Computed values

Crystal  Symmetry  Case  experiment  Theory  Result
RbLiTa₂O₆  Fm3̄m  P = 2.5 GPa  -  DFT (PBEsol)  unit-cell parameter a 7.928 Å; density 7.335 g/cc; mean nearest-neighbour (NN) spacing 2.146 Å
yttrium orthoaluminate  R3̄  +1.5% equibiaxial strain in (0001)  unstrained YAlO3 (perovskite, Pnma): density = 5.35 g/cm³ (from unit-cell volume)  DFT (PBEsol)  unit-cell parameter a 5.284 Å; unit-cell parameter c 14.15 Å; density 4.773 g/cc; mean nearest-neighbour (NN) spacing 1.985 Å; smallest first-neighbour distance of oxygen 1.935 Å; d_max from O to its first coordination shell 2.185 Å
Y₂GaScAs₄  P3m1  P = 3 GPa  -  DFT (PBE)  unit-cell parameter a 4.665 Å; unit-cell parameter c 11.46 Å; density 4.553 g/cc; mean nearest-neighbour (NN) spacing 2.676 Å; average first-shell bond length around the As site 2.728 Å
TaWC₂  R3̄m  +0.8% [11̄00] uniaxial strain  -  DFT (PBEsol)  unit-cell parameter a 3.128 Å; unit-cell parameter c 15.15 Å; density 15.17 g/cc; mean nearest-neighbour (NN) spacing 2.192 Å; smallest first-neighbour distance of tungsten 2.187 Å; d_max from W to its first coordination shell 2.193 Å
hafnium diselenide  P4₂/nmc  P = 2 GPa  HfSe2 (P-3m1) at ambient pressure: density = 7.46 g/cm³  DFT (PBE)  unit-cell parameter a 4.579 Å; unit-cell parameter c 6.683 Å; density 7.975 g/cc; mean nearest-neighbour (NN) spacing 2.661 Å; smallest first-neighbour distance of hafnium 2.661 Å; d_max from Hf to its first coordination shell 2.661 Å
TaNbC₂  P6̄m2  -  -  DFT (PBE)  unit-cell parameter a 3.145 Å; unit-cell parameter c 10.73 Å; density 10.76 g/cc; mean nearest-neighbour (NN) spacing 2.227 Å
Ti₄ZnSnN₂  P6̄m2  +0.5% equibiaxial strain in (0001)  -  DFT-LDA  unit-cell parameter a 3.034 Å; unit-cell parameter c 13.16 Å; density 6.388 g/cc; mean nearest-neighbour (NN) spacing 2.248 Å; smallest first-neighbour distance of nitrogen 2.052 Å; d_max from N to its first coordination shell 2.078 Å
AsPN₂Cl₄  Cm  -  -  PBE+D3(BJ)  unit-cell parameter a 6.662 Å; lattice constant b 11.50 Å; unit-cell parameter c 4.975 Å; density 2.401 g/cc; mean nearest-neighbour (NN) spacing 1.867 Å; lattice parameter β (conventional cell) 90.37 degrees
PbSc2Te4  I-4m2  at 3 GPa  -  DFT (PBEsol)  unit-cell parameter a 5.901 Å; unit-cell parameter c 11.69 Å; density 6.590 g/cc; mean nearest-neighbour (NN) spacing 2.851 Å; average nearest-neighbor distance at the 6-coordinate Sc site 2.913 Å
EuMnSe₂  Pnma  -  -  PBE+U  unit-cell parameter a 15.69 Å; lattice constant b 4.309 Å; unit-cell parameter c 6.913 Å
Fe3Co2Pt  P2/m  -  -  DFT (PBE)  unit-cell parameter a 2.589 Å; lattice constant b 3.832 Å; unit-cell parameter c 7.567 Å; density 10.76 g/cc; mean nearest-neighbour (NN) spacing 2.449 Å; lattice parameter β (conventional cell) 98.89 degrees
In5P4As  I-4m2  -0.75% biaxial strain in the (001) plane  -  DFT (PBE)  unit-cell parameter a 4.217 Å; unit-cell parameter c 30.21 Å; density 4.778 g/cc; mean nearest-neighbour (NN) spacing 2.587 Å; smallest first-neighbour distance of indium 2.580 Å; d_max from In to its first coordination shell 2.645 Å
TlCdVF6  P42nm  -  -  PBE+U  unit-cell parameter a 5.406 Å; unit-cell parameter c 10.45 Å
hcp Sn  P63/mmc  at 4.5 GPa  Sn (white, tetragonal, I41/amd) at ambient pressure: density = 7.287 g/cm³  DFT (PBE)  unit-cell parameter a 3.328 Å; unit-cell parameter c 5.337 Å; density 7.703 g/cc; mean nearest-neighbour (NN) spacing 3.288 Å; smallest first-neighbour distance of tin 3.288 Å; d_max from Sn to its first coordination shell 3.328 Å
Al₃P₂As  P3m1  -0.8% equibiaxial strain in (0001)  -  DFT (PBEsol)  unit-cell parameter a 3.886 Å; unit-cell parameter c 9.640 Å; density 2.869 g/cc; mean nearest-neighbour (NN) spacing 2.377 Å; smallest first-neighbour distance of phosphorus 2.368 Å; d_max from P to its first coordination shell 2.375 Å
HfSSe  P3m1  -4.5% [0001] uniaxial strain  -  PBE+D3(BJ)  unit-cell parameter a 3.671 Å; unit-cell parameter c 5.658 Å; density 7.282 g/cc; mean nearest-neighbour (NN) spacing 2.574 Å; smallest first-neighbour distance of hafnium 2.530 Å; d_max from Hf to its first coordination shell 2.662 Å
YScAl2N4  R-3m  -  -  DFT (PBEsol)  unit-cell parameter a 3.112 Å; unit-cell parameter c 30.05 Å; density 4.819 g/cc; mean nearest-neighbour (NN) spacing 2.155 Å
Nd3Fe5HfO14  P321  -  -  PBE+U  unit-cell parameter a 8.245 Å; unit-cell parameter c 5.281 Å
Si3C2  Imm2  -  -  rev-vdW-DF2  unit-cell parameter a 2.856 Å; lattice constant b 2.885 Å; unit-cell parameter c 29.86 Å; density 2.923 g/cc; mean nearest-neighbour (NN) spacing 1.970 Å
YbGePCl  R3m  -0.8% equibiaxial strain in (0001)  -  rev-vdW-DF2  unit-cell parameter a 3.781 Å; unit-cell parameter c 22.97 Å; density 5.468 g/cc; mean nearest-neighbour (NN) spacing 2.599 Å; smallest first-neighbour distance of ytterbium 2.678 Å; d_max from Yb to its first coordination shell 2.843 Å
FeCoCr₄O₈  Imm2  -  -  PBE+U  unit-cell parameter a 6.052 Å; lattice constant b 6.055 Å; unit-cell parameter c 8.391 Å
TiMoN₂  P3m1  +1.2% equibiaxial strain in (0001)  -  DFT (PBE)  unit-cell parameter a 2.923 Å; unit-cell parameter c 21.86 Å; density 7.054 g/cc; mean nearest-neighbour (NN) spacing 2.160 Å; smallest first-neighbour distance of molybdenum 2.191 Å; d_max from Mo to its first coordination shell 2.215 Å
cubic PbTiO3  Pm-3m  at 10 GPa  PbTiO3 (cubic perovskite, Pm-3m) at ambient pressure: a = 3.96 Å; PbTiO3 (tetragonal perovskite, P4mm) at ambient pressure: density = 7.97 g/cm³  DFT (PBEsol)  unit-cell parameter a 3.857 Å; density 8.771 g/cc; mean nearest-neighbour (NN) spacing 2.088 Å; smallest first-neighbour distance of lead 2.727 Å; d_max from Pb to its first coordination shell 2.727 Å; ΔV/V -4.601 %
Co2Ag  I4/mmm  -  -  DFT (PBEsol)  unit-cell parameter a 2.670 Å; unit-cell parameter c 10.59 Å; density 9.932 g/cc; mean nearest-neighbour (NN) spacing 2.443 Å; smallest first-neighbour distance of cobalt 2.330 Å; d_max from Co to its first coordination shell 2.330 Å